| Compound | Symmetry | Case | Functional | Remark | Defect formation energy [eV] |
|---|---|---|---|---|---|
| NiCu2Al | Cm | neutral Cu-on-Ni antisite defect, 36 atoms per supercell, pure elements as reference | PET-OMat-S (machine-learned potential) | - | 0.2 |
| Nb3WAl2C2 | P3m1 | neutral vacant Al site (next to 6 Al and 6 Nb), 32 atoms per supercell, pure elements as reference | DFT-PBEsol | - | 3.3 |
| SrPtNiGa2 | P4/nmm | neutral Ga vacancy (4-fold site), 30-atom cell, from the pure elements | r2SCAN+SOC | doubtful: it includes the strain energy of another functional's geometry | 1.8 |
| VMo2TaS8 | Pmm2 | neutral vacant Mo site (site 2 of 2), 24 atoms per supercell, pure elements as reference | DFT-PBEsol | doubtful: it includes the strain energy of another functional's geometry | 5.2 |
| Rb3K2AuBi2 | R-3m | neutral vacant Au site, 32 atoms per supercell, pure elements as reference | DFT-r2SCAN | - | 1.4 |
| Pt5SSe8Te | P3m1 | neutral vacant Pt site (site 1 of 5), 45 atoms per supercell, pure elements as reference | rVV10 | - | 2.5 |
| V2WFe | Fm-3m | neutral W-on-Fe antisite defect, 32 atoms per supercell, pure elements as reference | BEEF-vdW | - | 0.1 |
| Ni6AuCu2Sn3 | I4/mmm | neutral H interstitial defect, 24 atoms per supercell, pure elements as reference | r2SCAN-L | doubtful: it includes the strain energy of another functional's geometry | 0.5 |
| MnRh3Ga2 | P-3m1 | neutral Mn-on-Rh antisite defect (next to 6 Ga and 2 Mn), 36 atoms per supercell, pure elements as reference | DFT-HSE06 | doubtful: it includes the strain energy of another functional's geometry | 1.7 |
| La2AgGa2 | C2/m | neutral Ga-on-Ag antisite defect, 30 atoms per supercell, pure elements as reference | SevenNet-0 (machine-learned potential) | - | -0.6 |
| Fe11Co5 | P4/mmm | neutral vacant Fe site (site 1 of 4), 32-atom cell, Fe-rich growth conditions | SevenNet-l3i5 (machine-learned potential) | - | 1.9 |
| Cu6InGa | P-6m2 | neutral vacant Cu site (site 1 of 2), 24 atoms per supercell, pure elements as reference | DFT-PBEsol | - | 0.8 |
| HfZrSe3Te | C2/m | neutral vacant Se site (next to 2 Hf and 1 Zr), 36 atoms per supercell, pure elements as reference | MACE-MPA-0+D3(BJ) (machine-learned potential) | - | 2.7 |
| Sc3Zn9Al2 | C2/m | neutral vacant Al site, 28 atoms per supercell, pure elements as reference | DFT-PBEsol | - | 1.5 |
| Na3Mn2SbO6 | C2/m | neutral vacant Sb site, 48 atoms per supercell, pure elements as reference | DFT (LDA) | doubtful: it includes the strain energy of another functional's geometry | 0.1 |
| C6NH6Br3 | P21/m | neutral vacant C site (site 6 of 6), 32 atoms per supercell, pure elements as reference | rev-vdW-DF2 | - | 3.8 |